At the r²SCAN level, BiSbOS2 (Cmc21, no. 36) shows a mean Sb NN distance of 2.165 angstrom.
At the HSE06+D3 level, BiSbSSeTe (Pm, no. 6) shows a mean Sb NN distance of 2.602 angstrom and a mean Bi NN distance of 2.732 angstrom.
According to HSE, Li2LaSbO4 (Imma, no. 74) has a mean Sb NN distance of 1.920 angstrom.